According to SG4, monoclinic Be2Mg5ZnS8 in No. 5 has a ΔH_f of -1.1 eV per atom.

At the WC level, HfPd2In in P4/mmm shows a D(E) averaged from about 0.2 eV below to about 0.2 eV above E_F of 0.513 states/eV per atom and a mean Fermi speed of 4.087 10⁵ m/s.

According to HSE06 hybrid DFT, monoclinic In5Ga3P4As4 in No. 8 ((010) plane strained biaxially by +0.5%) has a calculated band gap of 1.0 eV.

According to r2SCAN meta-GGA, monoclinic gallium vanadate in No. 12 (remark: doubtful) has an effective mass of electrons of 1.86 m_e.